Simulation summary

r2SCAN with HSE06 band edges run on SrCuSbOSe₂ (space group P2₁/m, monoclinic), Mg(Cu), in the growth that favours it most finished: formation energy with Fermi level at valence band top (charge +1) = 0.74 eV, formation energy with Fermi level at valence band top (charge -1) = 3.72 eV